DFT results

Se4 Ta1(110) slab (P4/mcc, tetragonal), 12.5 Å thick film; r2SCAN meta-GGA; mean distance to the nearest neighbour 2.500 Å; distance between the film's outermost nuclei 12.22 Å; shortest distance between two atoms 2.340 Å
Co1 Ni2 Si3 V3 (P3m1, trigonal), neutral antisite Si on the Ni sublattice (next to 1 Si and 7 V), vs. pure elements, 36 atoms/cell; r2SCAN meta-GGA; formation energy -1.21 eV
S3 Sc2 (C2/c, monoclinic), neutral Sc monovacancy (site 2 of 2), 30-atom simulation cell, Sc-rich chemical potentials; MS2 (remark: doubtful: it includes the strain energy of another functional's geometry); formation energy 8.87 eV
Cu1 In4 Mg1 (I4/mcm, tetragonal), Ag-for-Cu substitution, 1 out of 4; r2SCAN meta-GGA (remark: doubtful); density of states within about 0.4 eV of the Fermi level 0.283 states/eV per atom
Sc6BSe5 (C2/m); HLE17; density of states within about 0.4 eV of the Fermi level 0.530 states/eV per atom
Ir2 La1 Mg4(001) slab (P4$_{2}$/mnm, tetragonal), 10.0 Å thick film; v2-sregTM; work function 3.66 eV
ScTe (P63/mmc); DFT-LDA; density of states within about 0.4 eV of the Fermi level 0.591 states/eV per atom
Nb4 O5 (P4$_{2}$/nmc, tetragonal), La-for-Nb substitution, 1 out of 16; r2SCAN+SOC (remark: doubtful: it includes the strain energy of another functional's geometry); substitution energy 0.31 eV